Calculated properties

| compound | symmetry | method | result |
|---|---|---|---|
| NaAm3TaO6 | R-3c | DFT-r2SCAN | number of 2p electrons per oxygen atom in filled states 4.8; centroid of the occupied O 2p PDOS (E_VBM = 0) -5.50 eV |
| Au₄AtCl₃ | #35 | r²SCAN+rVV10 | number of 5d electrons per gold atom in filled states 9.7; centroid of the occupied Au 5d PDOS (E_VBM = 0) -3.63 eV; number of 6p electrons per astatine atom in filled states 5.1; centroid of the occupied At 6p PDOS (E_VBM = 0) -2.74 eV; number of 3p electrons per chlorine atom in filled states 5.4; centroid of the occupied Cl 3p PDOS (E_VBM = 0) -4.57 eV |
| Hf₂Ti₃Cu₂ | #160 | DFT-r2SCAN | number of 5d electrons per hafnium atom in filled states 3.2; EF-referenced center of mass of the occupied Hf 5d partial DOS -2.01 eV; number of 3d electrons per titanium atom in filled states 3.0; EF-referenced center of mass of the occupied Ti 3d partial DOS -1.43 eV; number of 3d electrons per copper atom in filled states 9.6; EF-referenced center of mass of the occupied Cu 3d partial DOS -3.54 eV |
| Sr2GdMoO6 | P21/c | r²SCAN+U | number of 2p electrons per oxygen atom in filled states 5.0; centroid of the occupied O 2p PDOS (E_VBM = 0) -3.35 eV |
| Fr₃PaTe₈ | #121 | r²SCAN+rVV10 | number of 6d electrons per protactinium atom in filled states 3.0; number of 5f electrons per protactinium atom in filled states 1.7; centroid of the occupied Pa 5f PDOS (E_VBM = 0) -1.20 eV; number of 5s electrons per tellurium atom in filled states 1.8; centroid of the occupied Te 5s PDOS (E_VBM = 0) -10.71 eV; number of 5p electrons per tellurium atom in filled states 4.3 |
| Y₄MgS₂ | #63 | r²SCAN+rVV10 | number of 4d electrons per yttrium atom in filled states 2.2; EF-referenced center of mass of the occupied Y 4d partial DOS -2.01 eV; number of 3p electrons per sulfur atom in filled states 4.6; EF-referenced center of mass of the occupied S 3p partial DOS -5.13 eV |
| BaPr2Ti3O10 | Cmcm | DFT-r2SCAN | number of 2p electrons per oxygen atom in filled states 4.9; centroid of the occupied O 2p PDOS (E_VBM = 0) -2.09 eV |
| Cr₂Cu₂As₃O | #129 | r²SCAN+rVV10 | number of 4p electrons per arsenic atom in filled states 3.6; EF-referenced center of mass of the occupied As 4p partial DOS -3.67 eV; number of 2p electrons per oxygen atom in filled states 5.0; EF-referenced center of mass of the occupied O 2p partial DOS -6.11 eV |
| YbTaF₇ | #11 | DFT-r2SCAN | number of 2p electrons per fluorine atom in filled states 5.5; centroid of the occupied F 2p PDOS (E_VBM = 0) -7.92 eV |
| RbKTeO₄ | #40 | DFT-r2SCAN | number of 4p electrons per rubidium atom in filled states 6.0; centroid of the occupied Rb 4p PDOS (E_VBM = 0) -8.32 eV; number of 3p electrons per potassium atom in filled states 6.0; centroid of the occupied K 3p PDOS (E_VBM = 0) -10.63 eV; number of 5s electrons per tellurium atom in filled states 0.7; centroid of the occupied Te 5s PDOS (E_VBM = 0) -7.43 eV |
| Sc₄PtAu₃ | #47 | DFT-r2SCAN | number of 3d electrons per scandium atom in filled states 1.8; EF-referenced center of mass of the occupied Sc 3d partial DOS -2.61 eV; number of 5d electrons per platinum atom in filled states 9.0; EF-referenced center of mass of the occupied Pt 5d partial DOS -3.69 eV; number of 5d electrons per gold atom in filled states 9.6; EF-referenced center of mass of the occupied Au 5d partial DOS -5.26 eV |
| Cs₂Li₂P₂Se₆ | #12 | r²SCAN+rVV10 | number of 5p electrons per cesium atom in filled states 6.0; centroid of the occupied Cs 5p PDOS (E_VBM = 0) -7.97 eV; number of 3p electrons per phosphorus atom in filled states 3.0; number of 4p electrons per selenium atom in filled states 4.7; centroid of the occupied Se 4p PDOS (E_VBM = 0) -1.98 eV |